First-principles data

evGW@r2SCAN predicts that rhombohedral La2ZnPtO6 (R-3) has a computed energy band gap of 4.18 eV.

LAK gives rhombohedral GaAl4P3As2 (R3m) a computed energy band gap of 1.79 eV.